CH2CNHC adsorbed on the Rh(111) surface; RPBE//rev-vdW-DF2 (remark: the same calculation in rev-vdW-DF2 missed its lab check); formation energy (against CH4(g), NH3(g) and H2(g)) 5.32 eV
O-site Cl dopant in amorphous InGaZnO (In/Ga/Zn = 2/2/1), at an O site originally bonded to Ga at 1.86 Å, In at 2.09 Å, In at 2.23 Å, Fermi level at the conduction band minimum, against ½Cl2 and ½O2; DD-PBE0 (remark: a learned potential made the glass; not checked against measurements; one site in one model; the ion has left its site, so it's more like an interstitial near a neutral vacancy); formation energy (charge -1) 1.70 eV
Mo(CH3C(CH2)(CH3)N) adsorbed on Si-terminated Mo3Si(110); rev-vdW-DF2 (remark: this method missed its lab check); formation energy (against Mo(s), CH4(g), NH3(g) and H2(g)) 3.20 eV
interstitial O in amorphous InGaZnO4 (cooling rate of 270 × 10¹² K/s), at a site where it rests at charge 0 as a peroxide ion, with O bonded to Ga at 1.84 Å, Zn at 2.01 Å, and O bonded to In at 2.13 Å, Fermi level at the conduction band minimum, against ½O2; DFT-r2SCAN (remark: a learned potential made the glass; not checked against measurements, and a related check on crystals missed; one site in one model); formation energy (charge 0) 0.93 eV; formation energy (charge -2) -0.74 eV
c-C(CH2CH3)CH2CH2CHCH/Ni(111); optB88-vdW//rev-vdW-DF2 (remark: the same calculation in rev-vdW-DF2 missed its lab check); formation energy (against CH4(g) and H2(g)) 5.06 eV
Ti(N(CH3)2) adsorbed on Si-terminated C54-TiSi2(111); rev-vdW-DF2 (remark: this method missed its lab check); formation energy (against Ti(s), CH4(g), NH3(g) and H2(g)) 0.27 eV
atomic N on F-precovered Mo(110) (10.7 F/nm²), 1.12 nm² cell; optB88-vdW//rev-vdW-DF2 (remark: the same calculation in rev-vdW-DF2 missed its lab check on clean surfaces; the layer rearranges into a higher form than its reference, and a lower one may exist; the layer has a lower arrangement that the search missed); formation energy (against NH3(g) and H2(g)) -0.67 eV; change in adsorption energy from the clean surface (positive if weaker) 0.34 eV
chain-C6 adsorbed on Si-terminated MnP-type RhSi(011) (axes b < a < c), chain-C6: a chain of bare carbon atoms; RPBE//rev-vdW-DF2 (remark: the same calculation in rev-vdW-DF2 missed its lab check); formation energy (against CH4(g) and H2(g)) 13.45 eV